LaBiRuAlO6 (space group R3) by PBEsol+DMFT => computed VBM–CBM gap 0.55 eV
AlGa2InP4 (space group No. 160) by HISS => computed VBM–CBM gap 2.28 eV